DFT (PBEsol) gives Ra4SrTe5 in R-3m a mean electron effective mass of 0.37 electron masses. mBJ gives MgAlInSiO6 in R3 a mean electron effective mass of 0.43 electron masses. WC predicts that KAuCl4 (potassium tetrachloroaurate) in P2_1/c (+2.4% strain along [010], no Poisson relaxation) has a mean electron effective mass of 1.00 electron masses. GLLB-SC gives ordered In0.5Ga0.5S0.5Se0.5 in Pmn2_1 (biaxially strained by +1% in the (001) plane) (remark: doubtful) a mean electron effective mass of 0.45 electron masses.